Calculated properties

We ran r²SCAN+U on NaFe(SeO3)2 (Pna21, #33) and found that its ΔE_f is -1.4 eV atom⁻¹.
When ScTaO4 (I41md, #109) is calculated with r2SCAN, the ΔE_f is -3.5 eV atom⁻¹.